Calculated properties

DFT (PBEsol) gives Al2Mo (space group No. 164) a volume per atom of 14.9 Å3/atom.